Simulation summary

| crystal | symmetry | case | theory | result |
|---|---|---|---|---|
| Ni2Al3 | P-3m1 | argon trapped by the aluminum vacancy, lowest among the symmetry-inequivalent Al sites, Ar coordinated by 5 Al + 2 Ni, host Ni relaxed off ideal positions | r²SCAN | Ar vibrational energy ħω (lowest of three modes, frozen host lattice) 15 meV; energy quantum of the second-highest of the three localised argon vibrations with the host held fixed 21 meV; energy of the highest of the three local vibrational modes of Ar in a frozen host lattice 25 meV |
| PtAl2 | Fm-3m | argon trapped by the aluminum vacancy, Ar coordination: 4 Pt + 6 Al | r²SCAN | Ar vibrational energy ħω (lowest of three modes, frozen host lattice) 22 meV; energy quantum of the second-highest of the three localised argon vibrations with the host held fixed 22 meV; energy of the highest of the three local vibrational modes of Ar in a frozen host lattice 22 meV |
| TiAlN2 | I4_1/amd | migration of the Ar interstitial, at rest Ar takes a site of N and pushes that atom out, at the highest saddle for diffusion within the (001) plane, Ar next to 2 Al and 4 N and 2 Ti, host Al/N displaced off the lattice sites | r²SCAN | lower local-mode energy ħω_⊥ of argon transverse to the path (frozen host) 48 meV; higher vibrational energy ħω of Ar perpendicular to the migration path (host atoms fixed) 53 meV |